We ran PBEsol on Pb₂H₃I in P3̄m1, trigonal and found that its frequency of the lowest Γ-point optical mode (negative values denote imaginary frequencies) is -527.0 1/cm, its reflectivity at 589 nm is 41.01 %, its refractive index at 589 nm is 4.280, its 589 nm extinction coefficient is 1.068, its refractive index at 193 nm is 1.045 and its 193 nm extinction coefficient is 1.886.
When IrCo₄Ag in P3m1, trigonal is calculated with PBEsol, the frequency of the lowest Γ-point optical mode (negative values denote imaginary frequencies) is 48.38 1/cm.
We ran PBEsol on TaNi₇ in P6̄m2, hexagonal and found that its frequency of the lowest Γ-point optical mode (negative values denote imaginary frequencies) is 109.9 1/cm.
When Zr₃Ni₂Si₃Ge in Cm, monoclinic is calculated with PET-OMat-S (machine-learned potential), the frequency of the lowest Γ-point optical mode (negative values denote imaginary frequencies) is 91.88 1/cm.
We ran HSE06 on Ti₆CoPd in Pm3̄, cubic and found that its frequency of the lowest Γ-point optical mode (negative values denote imaginary frequencies) is 12.66 1/cm.
We ran SevenNet-l3i5 (machine-learned potential) on Ca₂OF₂ in P3̄m1, trigonal and found that its frequency of the lowest Γ-point optical mode (negative values denote imaginary frequencies) is 145.9 1/cm.
When ordered KTa₀.₅Nb₀.₅O₃ in Fm3̄m, cubic is calculated with PBEsol, the frequency of the lowest Γ-point optical mode (negative values denote imaginary frequencies) is -116.3 1/cm, the average ε∞ is 5.929, the direction-averaged n(0) is 2.435 and the signed birefringence (nε − nω) is 0.000. Measurements on KTa0.5Nb0.5O3 (alloy) find a refractive index of 2.275 (film, at 488 nm).
We ran PBEsol on Pd₂AuSn in P4/mmm, tetragonal and found that its frequency of the lowest Γ-point optical mode (negative values denote imaginary frequencies) is 86.07 1/cm.
We ran MACE-MPA-0 (machine-learned potential) on PtNi₃Si₂ in P6̄m2, hexagonal and found that its frequency of the lowest Γ-point optical mode (negative values denote imaginary frequencies) is -111.8 1/cm.
We ran PET-OMAD-S (machine-learned potential) on MgNbCu4 in F-43m and found that its frequency of the lowest Γ-point optical mode (negative values denote imaginary frequencies) is 85.41 1/cm.
We ran HSE06 on LiRuC₂O₆ in R3̄, rhombohedral and found that its frequency of the lowest Γ-point optical mode (negative values denote imaginary frequencies) is 219.6 1/cm.
We ran SevenNet-l3i5 (machine-learned potential) on K4F3Br in Pmmm and found that its frequency of the lowest Γ-point optical mode (negative values denote imaginary frequencies) is -53.84 1/cm.
When ZrMg₂Ga in I4/mmm, tetragonal is calculated with HSE06, the frequency of the lowest Γ-point optical mode (negative values denote imaginary frequencies) is 110.8 1/cm.
We ran MACE-MPA-0 (machine-learned potential) on Y₃AgCd₂ in P3̄m1, trigonal and found that its frequency of the lowest Γ-point optical mode (negative values denote imaginary frequencies) is 47.20 1/cm.
We ran LDA on ReCoIn in I4mm and found that its frequency of the lowest Γ-point optical mode (negative values denote imaginary frequencies) is 98.76 1/cm.
We ran PET-OMat-S (machine-learned potential) on ordered Mg₀.₂₅Cd₀.₇₅S₀.₂₅Te₀.₇₅ in P3m1, trigonal and found that its frequency of the lowest Γ-point optical mode (negative values denote imaginary frequencies) is 24.17 1/cm.
When Ca3YTe4 in Cmmm is calculated with PET-OMAD-S (machine-learned potential), the frequency of the lowest Γ-point optical mode (negative values denote imaginary frequencies) is 54.95 1/cm.
When Ag₈Ni in I4/mmm, tetragonal is calculated with PBEsol, the frequency of the lowest Γ-point optical mode (negative values denote imaginary frequencies) is 89.50 1/cm.
We ran SevenNet-l3i5 (machine-learned potential) on La₂Pt₃ZnSn₄ in P4̄m2, tetragonal and found that its frequency of the lowest Γ-point optical mode (negative values denote imaginary frequencies) is -45.62 1/cm.
We ran PBEsol on wolframite InTaO₄ (under uniaxial strain of -3% in the [100] direction) and found that its frequency of the lowest Γ-point optical mode (negative values denote imaginary frequencies) is 105.7 1/cm, its average ε∞ is 4.938 and its direction-averaged n(0) is 2.222.
When Ag2CdSiS4 in I-42m is calculated with r²SCAN, the frequency of the lowest Γ-point optical mode (negative values denote imaginary frequencies) is 35.62 1/cm.
We ran PET-OMat-S (machine-learned potential) on Mg₄La₄CdAg₃In₄ in P4̄3m, cubic and found that its frequency of the lowest Γ-point optical mode (negative values denote imaginary frequencies) is 24.05 1/cm.
We ran MACE-MPA-0 (machine-learned potential) on TaNb₂TiCo₈ in P3m1, trigonal and found that its frequency of the lowest Γ-point optical mode (negative values denote imaginary frequencies) is 76.18 1/cm.
When HfTa3Nb2Ru6 in P4mm is calculated with SevenNet-l3i5 (machine-learned potential), the frequency of the lowest Γ-point optical mode (negative values denote imaginary frequencies) is -47.91 1/cm.